Simulation summary

Calculations on TiIrSi [P-62m] with PBEsol+SOC yield a N(E) within ~0.2 eV of E_F of 0.687 states/eV per atom. Calculations on tetragonal Ta3Cr2Rh [P4/mmm] (in the Ta3Mo2Rh lattice) with MS-PBEl yield a N(E) within ~0.2 eV of E_F of 0.675 states/eV per atom. Calculations on infinite-layer CaCuO2 with DFT-PBEsol yield a N(E) within ~0.2 eV of E_F of 0.178 states/eV per atom and a Fermi-surface average of v_F of 6.616 10⁵ m/s. Calculations on rhombohedral Mo2Ru5 [R-3m] with DFT-r2SCAN yield a N(E) within ~0.2 eV of E_F of 1.110 states/eV per atom. Calculations on TiPt3 [Pmmn] with DFT-r2SCAN yield a N(E) within ~0.2 eV of E_F of 0.413 states/eV per atom. Calculations on monoclinic SnSiS2Se2 [C2/m] with rev-vdW-DF2 yield a N(E) within ~0.2 eV of E_F of 0.114 states/eV per atom. With vdW-DF-C09, we obtain for Ir3Pd5 [P4/mmm] a N(E) within ~0.2 eV of E_F of 1.544 states/eV per atom. Calculations on hexagonal CeAuGe [P6_3mc] (-2.4% (11-20) biaxial strain) with mBEEF (remark: doubtful: the average over energy may be far from the value at the Fermi level itself, and can even change the other way) yield a N(E) within ~0.2 eV of E_F of 0.690 states/eV per atom.